Computed values

r2SCAN gives the orthorhombic Ta$_{3}$Nb$_{2}$C$_{5}$ (010) surface (Immm) (8.9 Å slab) a work function of 3.45 eV. HSE06 gives a (110) film of TiVO4 (about 14 Å thick ({112} on the underlying tetragonal axes), with S for the outermost O) a work function of 5.98 eV. r2SCAN gives the cubic TaNbVW (110) surface (F$\bar{4}$3m) (9.0 Å slab) a work function of 4.71 eV. r2SCAN predicts that the monoclinic Pd$_{2}$In (110) surface (C2/m) (11.1 Å slab) has a work function of 4.38 eV. PBEsol predicts that the orthorhombic HfTiAuN (001) surface (Cmcm) (4.3 Å slab) has a work function of 3.92 eV. r2SCAN+SOC gives the tetragonal TiTa (100) surface (P4/nmm) (8.2 Å slab) a work function of 3.52 eV. HSE06 predicts that the orthorhombic RhPd$_{5}$ (010) surface (Cmmm) (5.8 Å slab) has a work function of 4.92 eV. PBEsol gives the (100) surface of NbPt (Pmma) (11.5 Å film) a work function of 4.78 eV. LDA gives an isolated sheet of monoclinic TiSTe (P2/m) (2-layer slab) a work function of 5.22 eV. mBEEF gives the orthorhombic Hf$_{6}$In$_{5}$Sb (010) surface (Cmmm) (13.2 Å slab) a work function of 3.97 eV. PBEsol gives the cubic Ti$_{2}$WAl (110) surface (Fm$\bar{3}$m) (6.7 Å slab) a work function of 4.58 eV. HSE06 gives the tetragonal Mn$_{2}$FeB$_{2}$ (101) surface (P4/mbm) (6.4 Å slab) (remark: doubtful) a work function of 4.23 eV. HSE12 gives the orthorhombic TiV$_{2}$WN$_{2}$ (100) surface (Imm2) (5.9 Å slab) a work function of 3.85 eV. r2SCAN+SOC predicts that the tetragonal MoRu$_{2}$Si (110) surface (P4/mmm) (4.0 Å slab) has a work function of 4.70 eV. r2SCAN+SOC gives the (110) surface of Ti2MoCu (P4/mmm) (6.7 Å film) a work function of 4.41 eV. r2SCAN predicts that the orthorhombic Sc$_{3}$NiZn$_{2}$ (010) surface (Cmmm) (20.6 Å slab) has a work function of 3.92 eV.